Computed values

LuLaSi<sub>2</sub> (space group Amm2, No. 38) by HSE06 → bulk modulus 84 GPa
ScLaNa<sub>2</sub>Te<sub>4</sub> (space group P2/m, No. 10), with the lattice vectors of Na<sub>2</sub>YScTe<sub>4</sub> by PBEsol → bulk modulus 40 GPa
AgZn5 (space group P4/mmm) by r2SCAN → bulk modulus 92 GPa
Cu<sub>3</sub>MoTe<sub>4</sub> (space group P-43m, No. 215) by PET-OMat-S (machine-learned potential) → bulk modulus 27 GPa
Pb5CdSe3Te3 (space group P3m1) by GFN1-xTB (tight binding) → bulk modulus 74 GPa
CsGeO<sub>6</sub>Br (space group P312, No. 149), with the lattice vectors of CsGeO<sub>6</sub>I by PBEsol → bulk modulus 45 GPa
La<sub>2</sub>ZnMgGe<sub>2</sub> (space group Immm, No. 71), with the lattice vectors of MgZnLa<sub>2</sub>Sn<sub>2</sub> by PBEsol → bulk modulus 35 GPa
Zn<sub>6</sub>SSe<sub>2</sub>Te<sub>3</sub> (space group Pm, No. 6) by PET-OMat-S (machine-learned potential) → bulk modulus 49 GPa
PtSnHfTe<sub>6</sub> (space group Cm, No. 8) by MACE-MPA-0 (machine-learned potential) → bulk modulus 14 GPa
Hf2Co3NiSi4 (space group P-4m2) by LDA → bulk modulus 212 GPa
orthorhombic SnZnBeGeP4 (space group Ama2, no. 40) by PET-MAD-S 1.6 (machine-learned potential) → bulk modulus 73 GPa
Cu8Al (space group I4/mmm) by PBEsol → bulk modulus 161 GPa
RuV<sub>2</sub> (space group I4/mmm, No. 139) by HSE06 → bulk modulus 271 GPa
SrAgAl (space group P-62m) by r2SCAN → bulk modulus 44 GPa
NaCrTe2 (space group P-3m1) by LDA → bulk modulus 45 GPa
zinc metagermanate (ZnGeO<sub>3</sub>) (space group R32, No. 155) by SevenNet-l3i5 (machine-learned potential) → bulk modulus 180 GPa
TiCaK<sub>2</sub>Se<sub>4</sub> (space group P-1, No. 2), ordered P-1 structure by PET-OMat-S (machine-learned potential) → bulk modulus 34 GPa
Ag<sub>4</sub>SrGe<sub>3</sub> (space group P4/mmm, No. 123) by HSE06 → bulk modulus 69 GPa
cuprous dichromate (Cu<sub>2</sub>Cr<sub>2</sub>O<sub>7</sub>) (space group C2/m, No. 12) by SevenNet-0 (machine-learned potential) (remark: doubtful: it relaxed to a cell whose proportions differ from the given one's by over 8%) → bulk modulus 30 GPa
Sn<sub>2</sub>SrTe<sub>3</sub> (space group Immm, No. 71) by PBEsol → bulk modulus 42 GPa
Mo<sub>3</sub>WS<sub>6</sub>Se<sub>2</sub> (space group Imm2, No. 44) by SevenNet-0+D3(BJ) (machine-learned potential) → bulk modulus 58 GPa
SnNbHf<sub>2</sub> (space group Cmcm, No. 63) by r2SCAN → bulk modulus 133 GPa
Ga<sub>4</sub>PdSc<sub>5</sub> (space group P4/mmm, No. 123) by HSE06 → bulk modulus 87 GPa
RuCrMo<sub>2</sub>N<sub>4</sub> (space group P3m1, No. 156) by SevenNet-0 (machine-learned potential) → bulk modulus 342 GPa
Sn<sub>2</sub>Ag<sub>6</sub>Ca (space group P4/mmm, No. 123) by PBEsol → bulk modulus 77 GPa
Rh<sub>7</sub>Cr<sub>3</sub> (space group C2/m, No. 12) by SevenNet-0 (machine-learned potential) (remark: not the ground state) → bulk modulus 244 GPa
Y2Zr2Se3S3 (space group Pm) by MACE-MPA-0 (machine-learned potential) → bulk modulus 27 GPa
Al<sub>3</sub>Cu<sub>8</sub>CoTi<sub>4</sub> (space group P4/mmm, No. 123) by PBEsol → bulk modulus 144 GPa
Ag<sub>2</sub>CaBaAs<sub>2</sub> (space group P-3m1, No. 164) by PET-OMat-S (machine-learned potential) → bulk modulus 49 GPa
Hg<sub>2</sub>MgS<sub>3</sub> (space group Cc, No. 9) by PBEsol (remark: doubtful: it relaxed to a cell whose proportions differ from the given one's by over 8%) → bulk modulus 59 GPa
InCoFe (space group I4mm, No. 107) by PBEsol → bulk modulus 144 GPa
C4H14F2CoN2O6 (space group P21/c) by PBEsol → bulk modulus 24 GPa